| Compound | Case | Theory | Remark | Energy referenced to the polar Pca21 structure [meV per formula unit] |
|---|---|---|---|---|
| 3.12 cat.% Sr-doped tetragonal HfO2 (P42/nmc) with 1.56% compensating plus 1.56% uncompensated vacancies on the O sites | relaxed lattice parameters and positions (zero stress), one Hf31SrO62 SQS, no configurational averaging | DFT (PBEsol) | the same calculation in r2SCAN+rVV10 missed its lab check; the tetragonal cell is distorted, and is tetragonal only on average | 41.0 |
| tetragonal Hf0.5Zr0.5O2 in P42/nmc with Si at 3.12% of the cation sites and uncompensated O vacancies at 3.12% of the O sites | relaxed lattice parameters and positions (zero stress), one Zr16Hf15SiO62 SQS, no configurational averaging | DFT (PBEsol) | the same calculation in r2SCAN+rVV10 missed its lab check | 24.8 |
| monoclinic HfO2, space group P21/c, with Sc on 6.25% and Mo on 3.12% of cation sites | relaxed lattice parameters and positions (zero stress), one Hf29Sc2MoO64 SQS, no configurational averaging | r2SCAN meta-GGA | not checked against measurements | -59.7 |
| Mg/Ta co-doped orthorhombic Pbcn HfO2 with 6.25% Mg and 12.5% Ta on the cation sites | relaxed lattice parameters and positions (zero stress), one Hf26Ta4Mg2O64 SQS, no configurational averaging | HSE06 on r2SCAN+rVV10 geometries | not checked against measurements | -21.2 |
| Mg/W co-doped orthorhombic Pbcn HfO2 with 3.12% Mg and 3.12% W on the cation sites | relaxed lattice parameters and positions (zero stress), one Hf30MgWO64 SQS, no configurational averaging | DFT-LDA | not checked against measurements | 104.5 |
| ZrO2 in the tetragonal P42/nmc phase with 1.56% anion-site C substitution and compensating vacancies on 1.56% of the O sites | σ = 0, Zr32CO62 supercell | HSE06 on r2SCAN+rVV10 geometries | the same calculation in r2SCAN+rVV10 missed its lab check | 9.4 |
| monoclinic (P21/c) HfO2 with Al on 3.12% of the cation sites and H on 1.56% of the anion sites | stress-free, one quasi-random Hf31AlO63H cell | DFT-LDA | not checked against measurements | -43.4 |
| antipolar orthorhombic (Pbca) ZrO2 co-doped with 6.25 cat.% Ca and 12.5 cat.% Ta | relaxed lattice parameters and positions (zero stress), one Zr26Ta4Ca2O64 SQS, no configurational averaging | r2SCAN+rVV10 | not checked against measurements | -10.8 |